Simulation summary

1. Al5P2AsSb2 [R3m, no. 160]: r2SCAN+SOC mean electron mass 0.35 electron masses
2. Hf2MoAl3 [R-3m, no. 166]: PBEsol bulk modulus 144 GPa